In2GaPAs2 (P3m1); GGA-PBEsol (remark: doubtful: it includes the strain energy of another functional's geometry); ΔHf: -0.22 eV per atom
W2V4RuTiO20 (Pm); GGA-PBE; ΔHf: -2.09 eV per atom
tungsten diphosphide (C2/m); MACE-MPA-0 (machine-learned potential); ΔHf: -0.39 eV per atom
PbSbAsO6 (P312); GGA-PBEsol; ΔHf: -1.39 eV per atom